{"compound": "m-zirconium(IV) oxide", "system": "Zr-site Hf (Hf_Zr)", "method": "DFT-HSE06", "minimum Hf–O interatomic distance in charge state 0 [angstrom]": 2.06, "off-center displacement of Hf (charge state 0) [angstrom]": 0.01}